Computed values

1. InAlP6O18 (space group P1): PBE+D3 average electron effective mass 1.05 m₀
2. Ti2ZrHfSe8 (space group Pm), neutral antisite Hf on the Ti sublattice (site 2 of 2), vs. pure elements, 24 atoms/cell: PBE formation energy -0.83 eV
3. niggliite (SnPt), (10-10)-oriented surface, 14.3 Å thick: PBE (remark: doubtful: it includes the strain energy of another functional's geometry) γ_surf 0.91 J m-2
4. InGa2PAs2 (space group I-4m2): PBE (remark: doubtful: it includes the strain energy of another functional's geometry) formation energy -0.29 eV/atom